Hf4Se5Te3 [Pm, no. 6], two-dimensional crystal, number of layers: 2; N12-SX (remark: doubtful: this k-mesh is coarse for a metal); electron affinity 4.7 eV
Pd7Te [Fm-3m, no. 225], Pt replacing Pd (Pt_Pd) (next to 10 Pd and 2 Te), 14.3% Pt doping; HSE12; density of electronic states g(E) within roughly 0.4 eV on either side of the Fermi level 0.683 states/eV per atom
LaNiPtScZn4 [Amm2, no. 38]; r²SCAN+rVV10; V/N 18 Å^3/atom
BrI2NbO [C2/m, no. 12], Mo replacing Nb (Mo_Nb), sublattice concentration 1/6; CAM-B3LYP; theoretical largest energy gap near the Fermi level 3.672 eV; theoretical E_gap (HOMO-LUMO) 3.672 eV; total magnetization of the cell 1 μ_B
In2AlTe4 [I-42m]; GGA-PBEsol; formation energy per atom -0.3 eV atom⁻¹
HfSeTe [Cm], neutral Se vacancy (site 3 of 3), 27-atom cell; optB88-vdW; density of electronic states g(E) within roughly 0.4 eV on either side of the Fermi level 0.421 states/eV per atom
GeNb4Se8 [C2/m, no. 12], two-dimensional crystal, 1-layer-thick film; GAM; theoretical electronic band gap 0.0 eV
GaHfRh2 [I4/mmm, no. 139], neutral Hf vacancy defect (Vac_Hf), 32 atoms per supercell, pure elements as reference; r²SCAN; E_f 3.7 eV
AsKS3 [P1, no. 1], Cl replacing S (Cl_S) (2-fold site), sublattice concentration 1/18; GGA-PBEsol; total magnetization of the cell 1 μ_B; largest single-site spin moment (m_max) 0.309 μ_B
SSe3V4 [Pm, no. 6]; GGA-PBEsol; formation energy per atom -0.7 eV atom⁻¹
Bi2Se6Sr3 [R-3m, no. 166]; HSE06+D3(BJ); theoretical largest energy gap near the Fermi level 1.165 eV; theoretical E_gap (HOMO-LUMO) 1.165 eV
Hf4SSe [P-6m2, no. 187]; GGA-PBEsol; density of electronic states g(E) within roughly 0.4 eV on either side of the Fermi level 0.469 states/eV per atom